Computed values

formula	symmetry	case	observed	functional	remark	result
NiP4Pt	P21/c	-	-	r2SCAN+rVV10	-	net spin moment 0.00 Bohr magnetons per atom
BiFO3Te	P21	-	-	a learned potential, harmonic, on a structure that the potential relaxed and DFT didn't	-	minimum optical mode frequency at Γ from a machine-learning force field (MLFF, imaginary modes negative) 62 cm-1; maximum phonon frequency at Γ from a machine-learned interatomic potential (no NAC) 778 cm-1; phonon ω_min over cell-doubling q (ML potential, < 0 if imaginary) 27 cm-1; phonon ω_max (MLIP) 831 cm-1; MLIP-predicted mean phonon wavenumber 293 cm-1; first phononic band gap edge ratio from a machine-learned interatomic potential (upper/lower, 1 when there is no gap) 1.04
TbScS2	R-3m	-	-	r²SCAN	-	E_form -2.19 eV per atom
ClLi4P	I41/a	-	-	LDA	-	58.4 nm reflectivity calculated with time-dependent DFT 2.1 %; 30.4 nm reflectivity calculated with time-dependent DFT 0.06 %; TD-DFT optical penetration depth δ_p at λ = 58.4 nm 32.6 nm; TD-DFT optical penetration depth δ_p at λ = 30.4 nm 651.8 nm; ratio of the absorption depth at 30.4 nm to that at 58.4 nm 20.0
Mg3P2	P-3m1	-	Mg3P2 (Mn2O3 type, Ia-3): density = 2.058 g/cm³ (X-ray)	r²SCAN	-	ρ_calc 2.30 g cm⁻³; formation energy with respect to competing phases 38 meV/atom; atomisation energy per atom 3.17 eV per atom
BiNbS2	R3m	-	-	PBEsol	-	E_form -0.86 eV per atom
PPdZr	Pnma	-	-	PBEsol	-	direction-averaged CLTE (PBEsol, full QHA, T = 300 K) 10.8 ppm/°C; degree of compensation of positive thermal expansion by NTE modes at T = 300 K, calculated with PBEsol 0.0 %
AgSb2Sc	P4/nmm	wavelength: 1550, thickness: 10	-	PBEsol, for the best-conducting or the mean polarisation	above a zero of ε1 at 1.84 eV that is too damped to count	lowest plasmon excitation energy (polarization-averaged or polarized along the best-conducting direction) 15.41 eV
CaMgN4Zr2	I-4m2	-	-	r²SCAN	-	ρ_calc 5.09 g cm⁻³; formation energy with respect to competing phases 80 meV/atom; atomisation energy per atom 5.90 eV per atom
BaNb2O7Sr	Cmc21	-	-	r²SCAN	-	net spin moment 0.00 Bohr magnetons per atom
SiTh	Fm-3m	-	SiTh (Pnma): formation enthalpy = -126 kJ/mol (298 K)	r²SCAN	-	E_form -0.71 eV per atom
PoSe2	R-3m	-	-	r2SCAN+rVV10	-	ρ_calc 6.81 g cm⁻³; atomisation energy per atom 2.75 eV per atom
Ir3Te8	R-3	-	-	r2SCAN+rVV10	-	calculated band-gap energy 0.00 eV
HgZnGeS4	I-4	-	-	HSE06	-	calculated band-gap energy 2.79 eV
PdSb2	Pnnm	-	-	r2SCAN, for the best-conducting or the mean polarisation	-	lowest plasmon excitation energy (polarization-averaged or polarized along the best-conducting direction) 16.31 eV
F3NaZn	R3c	-	-	r²SCAN	-	ε_∞ 2.16; frequency of the lowest Γ-point optical mode 121 cm-1; ω_max(Γ) with LO–TO splitting 512 cm-1; average polar-mode frequency ⟨ω⟩ 189 cm-1